DFT results

Formula & Space group & Case & Method & Remark & Result \\
\hline
Rh$_{3}$Ge$_{2}$ & P$\bar{3}$m1, #164 & neutral H interstitial, 30-atom supercell, Ge-rich conditions & HSE06 & doubtful: it includes the strain energy of another functional's geometry & defect formation enthalpy ΔH$_{f}$ 0.37 eV \\
PdSnSe4 & C2/m & sheet, 1 layer & HISS & - & ionization potential 6.46 eV \\